Simulation summary

hydroxylated α-Al2O3(0001), with 15.3 bridging OH per nm², O atom (in C2H6AlO3; bonded to H, O and Al; donating an H bond to O) of the adsorbed product of the step O-AlMe2* + O3 → O-AlMe(CH2-OOOH)* (earlier: AlMe3 monomer binds at O-H and loses Me as CH4), coverage 0.73 per nm² / r2SCAN ΔSCF on r2SCAN+rVV10 geometries (remark: its lab check passed, but had no case like this; the product may have lower forms) / O 1s BE (vs. E_vac of the adsorbate-free surface, one-point calibration to experiment): 537.62 eV / O 1s core-level shift with respect to the substrate line: 3.38 eV / O 1s core-level shift excluding final-state screening, relative to the same line of the substrate: 3.40 eV / core-hole screening contribution to the O 1s BE shift relative to the substrate signal: -0.02 eV
dried amorphous SiO2 substrate with exposed, strained silicon sites and 1.4 × 10¹⁴ free OH groups per cm², O atom (in C5H7O2; bonded to C, and to Si of the surface; O-C 1.30 Å, O-surface Si 1.74 Å) of reacted acetylacetone (enol) (split into C5H7O2 (on Si) and H (on O)), coverage 0.69 per nm² / HSE06 ΔSCF on r2SCAN+rVV10 geometries (remark: its lab check passed, but had no case like this; one small patch, and a learned potential made the glass; the surface is metastable, as it has a lower form; other products may be lower) / O 1s BE (vs. E_vac of the adsorbate-free surface, one-point calibration to experiment): 539.15 eV / O 1s core-level shift with respect to the substrate line: 0.99 eV
hydroxylated monoclinic ZrO2(-111) surface (4.5 bridging OH/nm²), O atom (bonded to C, and to Zr of the surface) of intact adsorbed Mo(CO)6, coverage 0.75 per nm² / HSE06 ΔSCF on r2SCAN+rVV10 geometries (remark: its lab check passed, but had no case like this) / O 1s BE (vs. E_vac of the adsorbate-free surface, one-point calibration to experiment): 539.11 eV / O 1s core-level shift with respect to the substrate line: 4.47 eV
(001) facet of monoclinic-phase HfO2, fluorinated to 7.6 bridging F per nm², surface O atom (bonded to 2 Hf, and to Mo of the adsorbate; 0.3 Å below the adsorbate-free surface's top heavy atom) beside intact adsorbed MoO2Cl2, coverage 0.95 per nm² / PBEsol ΔSCF on r2SCAN+rVV10 geometries (remark: its lab check passed, but had no case like this; one of several forms of this termination; the surface is metastable, as it has a lower form; partly dissociated, with a bond stretched by over 18%) / O 1s BE (vs. E_vac of the adsorbate-free surface, one-point calibration to experiment): 537.05 eV / O 1s core-level shift with respect to the substrate line: 0.53 eV
hydroxylated w-ZnO(0001) with a bridging OH coverage of 5.6 nm⁻², surface O atom (bonded to 3 Zn, and to Ga of the adsorbate; level with the adsorbate-free surface's top heavy atom) beside the adsorbed product of the step O-H* + GaEt3 → O-GaEt2* + C2H6, coverage 0.92 per nm² / r2SCAN ΔSCF on r2SCAN+rVV10 geometries (remark: its lab check passed, but had no case like this; the slab has an unscreened polarization field; the slab's own field lowers the top's lines by roughly 0.2 eV against the substrate's; the product may have lower forms) / O 1s BE (vs. E_vac of the adsorbate-free surface, one-point calibration to experiment): 532.54 eV / O 1s core-level shift with respect to the substrate line: -0.73 eV / O 1s core-level shift excluding final-state screening, relative to the same line of the substrate: -0.75 eV
pristine TiN (100) facet, O atom (bonded to C, and to Ti of the surface; accepting an H bond from O) of intact adsorbed hexafluoroacetylacetone (enol), coverage 0.86 per nm² / PBEsol ΔSCF on r2SCAN+rVV10 geometries (remark: its lab check passed, but had no case like this; at best metastable, as a reacted form is lower) / binding energy E_b of the oxygen 1s level with respect to the Fermi energy after calibration to one experimental line: 531.55 eV
Ru(0001)-(2×2) with 0.25 ML of O in hcp sites, O atom (bonded to H and C; donating 2 H bonds to O) of intact adsorbed acetylacetone (enol), coverage 0.99 per nm² / r2SCAN ΔSCF on r2SCAN+rVV10 geometries (remark: its lab check passed, but had no case like this) / binding energy E_b of the oxygen 1s level with respect to the Fermi energy after calibration to one experimental line: 533.16 eV
clean rutile GeO2(110) / HSE06 ΔSCF on r2SCAN+rVV10 geometries (remark: its lab check passed, but had no case like this) / binding energy E_b of the 1s level of interior oxygen approximately 6 Å deep (with respect to the vacuum level, aligned to one measured peak): 538.06 eV
pristine MgO (100) facet, O atom (in C5H7O2; bonded to C, and to Mg of the surface; accepting an H bond from O; one of 2 alike) of reacted acetylacetone (enol) (split into C5H7O2 (on Mg) and H (on O)), coverage 0.71 per nm² / r2SCAN ΔSCF on r2SCAN+rVV10 geometries (remark: other products may be lower) / O 1s BE (vs. E_vac of the adsorbate-free surface, one-point calibration to experiment): 535.47 eV / O 1s core-level shift with respect to the substrate line: 1.60 eV / O 1s core-level shift excluding final-state screening, relative to the same line of the substrate: 1.33 eV / core-hole screening contribution to the O 1s BE shift relative to the substrate signal: 0.27 eV
amorphous InGaZnO4 with 6.9 OH per nm², surface O atom (bonded to Ga and 2 Zn; accepting an H bond from O; 2.9 Å below the adsorbate-free surface's top heavy atom) beside intact adsorbed SiMe2(NMe2)2, coverage 0.86 per nm² / r2SCAN ΔSCF on r2SCAN+rVV10 geometries (remark: its lab check passed, but had no case like this; one small patch, and a learned potential made the glass; the surface is metastable, as it has a lower form; a bond of the surface opens) / O 1s BE (vs. E_vac of the adsorbate-free surface, one-point calibration to experiment): 535.08 eV / O 1s core-level shift with respect to the substrate line: 0.53 eV / O 1s core-level shift excluding final-state screening, relative to the same line of the substrate: 0.19 eV / core-hole screening contribution to the O 1s BE shift relative to the substrate signal: 0.34 eV
F-terminated Si(100)-(2×1) (one F per dimer atom), O atom (bonded to Mo) of intact adsorbed MoO2Cl2, coverage 0.85 per nm² / r2SCAN ΔSCF on r2SCAN+rVV10 geometries (remark: its lab check passed, but had no case like this; a bond of the surface opens; less sure, as electrons probably drifted into a level that the hole pulls down) / O 1s BE (vs. E_vac of the adsorbate-free surface, one-point calibration to experiment): 537.12 eV
HfO2 (monoclinic, (010) orientation) between TiN(001) electrode layers, added O atom (bonded to 5 Ti at 2.12 to 2.22 Å; in the electrode's outer plane) at O on N's site (in the electrode's outer plane) in a stack / PBEsol ΔSCF on r2SCAN geometries (remark: atoms' shifts narrowly missed their lab check; one small model of the interface; the stack has a lower, rebuilt form; the oxide's binding energies are probably too high) / binding energy of the oxygen 1s core level from the Fermi energy, calibrated using one experimental line: 530.92 eV
bare GaAs(110), O atom (bonded to 3 Ga of the surface) of reacted O3 (split into O2 (on As and Ga) and O (on Ga)), coverage 0.74 per nm² / HSE06 ΔSCF on r2SCAN+rVV10 geometries (remark: its lab check passed, but had no case like this; other products may be lower) / O 1s BE (vs. E_vac of the adsorbate-free surface, one-point calibration to experiment): 535.40 eV
gaseous pivalic acid (tBuCOOH), O atom (bonded to H and C), isolated molecule / PBEsol ΔSCF on r2SCAN+rVV10 geometries / O 1s ionization potential (IP, relative to vacuum, aligned to one experimental line): 539.83 eV / ΔBE(O 1s) vs. gas-phase H2O (reference O bonded to 2 H): -0.07 eV
gaseous dimethyl ether (Me2O), O atom (bonded to 2 C), isolated molecule / RPBE ΔSCF on r2SCAN+rVV10 geometries / O 1s ionization potential (IP, relative to vacuum, aligned to one experimental line): 538.61 eV / ΔBE(O 1s) vs. gas-phase H2O (reference O bonded to 2 H): -1.29 eV
(110) surface of molybdenum with a 2×1 superstructure of oxygen in threefold hollows at half-monolayer coverage, O atom (bonded to N, and to Mo of the surface) of intact adsorbed NO, coverage 0.89 per nm² / r2SCAN ΔSCF on r2SCAN+rVV10 geometries (remark: a bond of the surface opens) / binding energy E_b of the oxygen 1s level with respect to the Fermi energy after calibration to one experimental line: 530.93 eV
gaseous trimethoxy(methyl)silane (SiMe(OMe)3), O atom (bonded to C and Si; one of 3 alike), isolated molecule / PBEsol ΔSCF on r2SCAN+rVV10 geometries / O 1s ionization potential (IP, relative to vacuum, aligned to one experimental line): 537.95 eV / ΔBE(O 1s) vs. gas-phase H2O (reference O bonded to 2 H): -1.95 eV
4H-SiC(0001) surface with one OH bonded to each topmost Si atom, surface O atom (bonded to H and Si, and to Hf of the adsorbate; donating an H bond to O; level with the adsorbate-free surface's top heavy atom; one of 3 alike) beside intact adsorbed Hf(OMe)4, coverage 1.02 per nm² / PBEsol ΔSCF on r2SCAN+rVV10 geometries (remark: its lab check passed, but had no case like this; an idealized termination) / O 1s BE (vs. E_vac of the adsorbate-free surface, one-point calibration to experiment): 537.20 eV